First-principles data

- amorphous ternary oxide containing indium and zinc in a mole ratio of 2 to 1, O atom (bonded to 3 In and 1 Zn; 3.48 Å from the defect) at two interstitial H from a split H2 (charge 0; as one H on metal and a hydroxyl; the metals nearest to either H are Zn at 1.8 Å, In at 2.0 Å, Zn at 2.5 Å, In at 2.6 Å and In at 2.6 Å): LAK on r²SCAN geometries (remark: such values missed their lab check; a learned potential made the glass) ¹⁷O quadrupolar coupling constant C_Q 3.04 MHz
- Mo(110) (clean surface), surface Mo atom (bonded to 10 Mo, and to B of the adsorbate; level with the adsorbate-free surface's top heavy atom) beside the adsorbed product of the step B2H6 → H* + B2H5* (B2H6 dissociates at its B-H bond), coverage 0.89 × 10¹⁴ cm⁻²: r²SCAN on r²SCAN+rVV10 geometries (remark: the product may have lower forms) ground-state Bader charge of Mo 0.13 e, Q_Bader of Mo (final state, incl. core-hole charge) -0.34 e
- C49-TiSi2(021), Si-terminated, with one Si at 0.3 Å depth replaced by Ta, axis setting a < c < b: RPBE on rescaled rev-vdW-DF2 geometries (remark: the same calculation in rev-vdW-DF2 missed its lab check on pure metals; the real surface would probably be partly covered by its own adatoms) formation energy of substitutional Ta on the Si site (referenced to the elemental solids) 1.89 eV, seg. energy (ref. like site at depth 5.1 Å, negative favors this site) -0.26 eV
- a bilayer of PtSSe (Se-Pt-S from the bottom) on PtSe2 midway between AbC AcB and AbC BaC stacking, sites lettered from the bottom, anions in capitals, strained to a common lattice: rev-vdW-DF2 (remark: not checked against measurements; sensitive to the choice of valence shells) stacking energy with respect to AbC AcB 26.49 meV per unit cell, interlayer spacing d (between the facing atomic planes) 3.027 Å
- reaction Ir(CH2CHCH2)(CO)3(g) + 19/4 O2(g) → Ir(s) + 6 CO2(g) + 2 H2(g) + 1/2 H2O(g): rev-vdW-DF2 (remark: this method missed its lab check, putting depositions too far uphill) reaction energy (electronic) -20.84 eV, reaction free energy ΔG(T = 200 °C, pi = 1 bar for each gas) -22.22 eV, reaction free energy ΔG(T = 300 °C, pi = 1 bar for each gas) -22.46 eV, reaction free energy ΔG(T = 400 °C, pi = 1 bar for each gas) -22.72 eV
- amorphous HfO2 with 6.7 OH per nm², then modified (added HCl: 0.8 per nm²), recoil ejection of HfCl from the surface, kick along the outward normal to the group HfCl as a whole, which has 6 Hf-O bonds to the surface and whose Hf lies 3.26 Å below the highest atom, 1.19 nm² cell at 0 K, one trajectory after a recoil of 20.41 eV, the departing fragment being the kicked atoms with any ligands that hung on them, less any that have broken away: r²SCAN molecular dynamics (remark: may be off, as the trajectory didn't conserve energy well; a learned potential made the glass) Δz of the departing fragment at 13.3 fs 0.56 Å, Δz of the departing fragment at 25.3 fs 1.01 Å, Δz of the departing fragment at 41.8 fs 1.54 Å, Δz of the departing fragment at 59.8 fs 2.03 Å, Δz of the departing fragment at 79.3 fs 2.52 Å, Δz of the departing fragment at 101.8 fs 3.02 Å
- amorphous In-Ga-Zn oxide (In:Ga:Zn = 5:1:6), O atom (neighbours Zn at 1.96 Å (which has 5 O), Zn at 1.98 Å (3 O), Zn at 1.99 Å (5 O), Zn at 2.30 Å (5 O), Zn at 2.44 Å (5 O); 3.79 Å from the defect) at an O vacancy holding one H (charge -1; as H on metal; the missing O was bonded to 2 In and 2 Zn; nearest metals Zn at 2.0 Å, In at 2.0 Å, Zn at 2.2 Å, In at 2.4 Å and Zn at 3.1 Å): r²SCAN ΔSCF (remark: not checked against measurements; a learned potential made the glass; it may ionize in a larger cell; metals trap two of the electrons, and in HSE06 such forms are almost never as stable as charge +1; without the cell's charged background, about 0.2 eV higher per unit of positive charge) O 1s core-level binding energy shift relative to the O average in the defect-free film -1.04 eV
- zinc-blende GaP, vacancy–Si complex (V_Ga–Si_Ga), charge -1, spin 1/2, about C1 symmetry, nucleus: P with 4 Ga at 2.36 to 2.40 Å, 3.84 Å from the atom with the most spin: PBEsol on HSE06 geometries Voronoi atomic spin population ρ 0.044 electrons
- ionization of aqueous C4H6O5 to C4H5O5⁻ and H⁺, ligand, in any protonation state: L-malate: PBE0-D3(BJ)/SMD//B3LYP-D4 with no outer waters and a literature proton hydration energy (remark: the same calculation in ωB97M-V/SMD missed its lab check; the method's mean absolute error on like measurements is 3.8 log units) −log Ka at 25 °C 5.2
- zinc-blende SiGe (F-43m), B on Ge's site next to a vacancy of Ge, an ordered alloy, net spin 1 μB at charge 0 and 0 μB at charge -1: HISS (remark: the same atoms are lower as another defect; the spin is unsure; a lower electronic state was found; from an extrapolated curve; such barriers missed their lab check, and real ones can be far lower) ΔEb for hole capture, q = -1 (classical, from potential energy curves along the configuration coordinate) 0.12 eV
- (101)-oriented alpha-cristobalite SiO2 with 4.9 Q3 Si-OH surface sites per nm², band of the Si-O stretch of OH bonded to Si (mixed with the bend of OH bonded to Si; motion of the slab's own bonds; 6 modes per cell) at the reacting site before the step O-H* + SiMe2(NMe2)2 → O-SiMe2(NMe2)* + HNMe2, in-plane cell area of 1.6 nm²: PBEsol average interatomic distance in the bonds that stretch 1.641 Å
- Ge(100)-2×1 with the dangling bond of every dimer atom saturated by one F, etch step (*Ge)2GeF2 + HCl(g) → (*Ge)GeClF2 + *GeH (HCl breaking the Ge-Ge back bond; once the site has reacted with 1 F2), simulation cell of 1.28 nm²: RPBE//r²SCAN+rVV10 (remark: not checked against measurements) binding energy of the reactant to the surface (negative if bound) 0.29 eV, E_rxn (product minus isolated reactants) 0.49 eV
- otherwise clean GaN(10-10), reaction NH3(g) + CH3* → NH2* + CH4(g) (exchange with a surface group; the molecule's H atom bonds to the surface group's C atom, and the rest of the molecule stays on the surface) at a surface Sc atom next to N, a neighbouring N bears H, 1.32 nm² cell: r²SCAN+rVV10 transition-state interatomic distance of the H–C bond made in the reaction 1.46 Å, R(N-H) in the transition-state geometry, bond broken 1.32 Å, R(Sc-C) in the transition-state geometry, bond broken 2.31 Å, minimum possible magnitude of the imaginary frequency at the saddle point 1225 cm^-1
- amorphous form of Ga2O3, O atom (neighbours Ga at 1.87 Å (which has 4 O), Ga at 1.88 Å (5 O), Ga at 1.99 Å (4 O); 2.6 Å from the defect) at an O vacancy holding one H (charge 0; as H on metal; the missing O was bonded to 3 Ga; nearest metals Ga at 1.5 Å, Ga at 1.7 Å, Ga at 2.7 Å, Ga at 2.8 Å and Ga at 3.4 Å): r2SCAN (remark: not checked against measurements; a learned potential made the glass; this form is never the stable one in HSE06) contact hyperfine parameter for O-17 -72.1 MHz, smallest-magnitude ¹⁷O A-tensor principal component -64.4 MHz, principal ¹⁷O HFCC (middle in magnitude) -64.5 MHz, principal value of A(¹⁷O) with the largest magnitude -87.4 MHz
- clean RuAl(110) surface, ordered monolayer of the sulfonic acid C18H38O3S (R-SO3H → RSO3* + ½ H2, R = octadecyl): BEEF-vdW on rev-vdW-DF2 geometries (remark: this kind of calculation missed its lab check; r2SCAN+rVV10's magnetism here may be an artefact) grafting density σ with the lower energy per molecule (tested at 3.19 and 3.99) 3.19 molecules/nm²
- lone In ad-atom directly on AlN(10-10), with no layer in between: transition-state theory on rev-vdW-DF2 with r²SCAN+rVV10's prefactor (remark: the same calculation in r2SCAN+rVV10 missed its lab check on barriers) hopping rate per path in the second easiest direction at 25 °C 0.053 s⁻¹, hopping rate per path in the second easiest direction at 100 °C 28 s⁻¹, hopping rate per path in the second easiest direction at 250 °C 35000 s⁻¹, hopping rate per path in the second easiest direction at 400 °C 1.8e+06 s⁻¹